Compound  Space group  System  Theory  Remark  Result
pristine Ru(0001)  -  reaction Ru(chd)(CO)3 → Ru(chd)(CO)3* (between the inhibitors; Ru(chd)(CO)3 = tricarbonyl(1,3-cyclohexadiene)ruthenium) at a full inhibitor layer of 3-hexyne (bound by hexyne → C6H9* + ½ H2; 3.2 per nm²), less one molecule per cell,, 1.57 nm² slab cell, gas phase at 10 Pa  transition-state theory on rev-vdW-DF2//r²SCAN+rVV10  not checked against measurements; from a constrained structure, not a true saddle; other bonds change too; the inhibitors move aside, over an unknown barrier; the top may be a constrained point on the way into the layer; with estimated vibrations  log10 of the net rate per site in s⁻¹ at 150 °C, ignoring competing reactions -6.2; log10 of the net rate per site in s⁻¹ at 250 °C, ignoring competing reactions -5.7; log10 of the net rate per site in s⁻¹ at 350 °C, ignoring competing reactions -5.3
clean copper (100) surface  -  ordered monolayer of the carboxylic acid C12H24O2 (R-COOH → RCOO* + ½ H2, R = undecyl), packing density 4.51 molecules/nm², 2 per supercell  rev-vdW-DF2  this kind of calculation missed its lab check; such tilts were far too large  mean θ_tilt (tail axis to surface normal) 35.5 °
gaseous MoF3Cl2  -  name: dichlorotrifluoromolybdenum  binary-encounter-Bethe (BEB) theory on Hartree-Fock orbitals with an ωB97M-V threshold  not checked against measurements; its ionization threshold is unsure; Hartree-Fock's electronic state may differ from DFT's  ionization rate constant K_iz for Maxwellian electrons at T_e = 2 eV 1.5e-16 m³/s; ionization rate constant K_iz for Maxwellian electrons at T_e = 3 eV 1.4e-15 m³/s; ionization rate constant K_iz for Maxwellian electrons at T_e = 5 eV 1.1e-14 m³/s; ionization rate constant K_iz for Maxwellian electrons at T_e = 10 eV 6.5e-14 m³/s
hexagonal TaN  #187  boron at an interstitial site (B_i), most stable site, B takes a site of N and pushes that atom out, B next to 1 N, host N displaced off the lattice sites, B taken from B2H6 with release of H2  DFT (r2SCAN)  not checked against measurements  solution energy without ZPE correction 5.67 eV; zero-point-corrected energy of solution ΔE_sol 5.36 eV
the reaction CH3NHC* → CH3NC* + H* on Ir(111)  -  -  r²SCAN+rVV10//rev-vdW-DF2  not checked against measurements  reaction energy for separately adsorbed reactants and products 0.37 eV
Ge on Sn's site in free-standing monolayer 1T-SnSe2  -  -  r²SCAN+rVV10 with spin–orbit coupling  such values missed their lab check  trap level E_t − E_v (0/+2) -0.27 eV; trap depth E_c − E_t (0/+2) 1.35 eV; charge-state transition energy E(+2/0) on the absolute vacuum scale -6.57 eV
Mo(C2H5)F2* dissociation to Mo(C2H5)F* + F* at the (110) surface of molybdenum  -  -  harmonic transition-state theory on r²SCAN+rVV10//rev-vdW-DF2  the same calculation in rev-vdW-DF2 missed its lab check on barriers; the saddle has no imaginary mode on a rigid slab  log10 of the forward rate constant in s⁻¹ at 200 °C 8.5; log10 of the forward rate constant in s⁻¹ at 300 °C 9.3; log10 of the forward rate constant in s⁻¹ at 400 °C 9.8; log10 of the reverse rate constant in s⁻¹ at 300 °C, per site at unit coverages 4.8
near-interface oxygen vacancy in a-SiO2/a-InGaZnO4  -  5.9 Å into the amorphous SiO2 from interface 2, total charge +1, reaction: Si-H-Si → Si-Si + H on a nearby anion  HSE06 + transition-state theory with a kT/h prefactor  one path at one site in one model; not checked against measurements  log10(k_f/s⁻¹) with zero-point energy correction at 125 °C -13.9; log10(k_f/s⁻¹) with zero-point energy correction at 400 °C -2.7; decadic logarithm of the ZPVE-corrected rate constant of the reverse reaction in s⁻¹ at 125 °C -9.4; decadic logarithm of the ZPVE-corrected rate constant of the reverse reaction in s⁻¹ at 400 °C 0.0